DFT-HSE06 predicts that Sr2Ga2Bi in Cmmm (+2% biaxial strain in the (001) plane) has a density of states within about 0.2 eV of the Fermi energy of 0.433 states/eV per atom, a strain energy per atom of 4.230 meV atom⁻¹ and a mean in-plane normal stress in the tension-positive convention of 1.296 GPa.
DFT-PBEsol predicts that GeNb2C2Sn in I-4m2 has a density of states within about 0.2 eV of the Fermi energy of 0.861 states/eV per atom.
optB88-vdW gives FeAuSb₄ in P2/m a density of states within about 0.2 eV of the Fermi energy of 0.491 states/eV per atom.
revTPSS predicts that Rh₇Sn₃ in C2/m has a density of states within about 0.2 eV of the Fermi energy of 0.622 states/eV per atom.
SOGGA11 gives Co3Pt2 in P-3m1 (+0.75% biaxial strain in the (0001) plane) a density of states within about 0.2 eV of the Fermi energy of 1.106 states/eV per atom, a spin polarization near the Fermi level of -39.99 %, a maximum local spin moment of 1.869 μB, a strain energy per atom of 1.982 meV atom⁻¹ and a mean in-plane normal stress in the tension-positive convention of 3.276 GPa.
rVV10 predicts that VSn₂S₄Se₂ in C2/m (lattice parameters set to TaSn₂S₄Se₂ values) has a density of states within about 0.2 eV of the Fermi energy of 0.599 states/eV per atom, a spin polarization near the Fermi level of 53.09 % and a maximum local spin moment of 1.065 μB.
DFT-PBEsol gives CaTcF6 in R-3 (remark: doubtful: the average over energy may be far from the value at the Fermi level itself, and can even change the other way) a density of states within about 0.2 eV of the Fermi energy of 1.877 states/eV per atom.
SCAN predicts that AgCu₃Au₃In in P-6m2 has a density of states within about 0.2 eV of the Fermi energy of 0.224 states/eV per atom.
r2SCAN-L gives MnNiGa in P6₃/mmc a density of states within about 0.2 eV of the Fermi energy of 0.574 states/eV per atom, a spin polarization near the Fermi level of -34.94 % and a maximum local spin moment of 3.168 μB.
r2SCAN+D3(BJ) predicts that ZrTaSTe₃ in P3m1 has a density of states within about 0.2 eV of the Fermi energy of 0.611 states/eV per atom.
TM predicts that Ti₂Pt₆B in Fm-3m has a density of states within about 0.2 eV of the Fermi energy of 1.251 states/eV per atom, a spin polarization near the Fermi level of 60.80 % and a maximum local spin moment of 0.842 μB.
DFT-HSE06 gives Ta₂W₃Nb₂ in R-3m a density of states within about 0.2 eV of the Fermi energy of 0.734 states/eV per atom, a Voigt–Reuss–Hill shear modulus of 54.05 GPa, a Hill-averaged Young's modulus of 151.1 GPa, an elastic constant C11 of 313.5 GPa, an elastic constant C12 of 206.8 GPa and an elastic constant C13 of 222.2 GPa.